Calculated properties

formula  symmetry  system  method  remark  net spin moment of the cell [μB]  largest spin moment on one atom [μB]  largest orbital moment on one atom, in size [μB]
Cd$_2$Hg$_2$SeTe$_3$  Amm2  neutral Te antisite on the Cd site (Te$_\text{Cd}$) (next to 2 Se and 2 Te), supercell size: 32 atoms  PBEsol+SOC  doubtful: the moment doesn't fit the electron count, so bands are partly filled on this k-mesh  0.816  0.227  0.002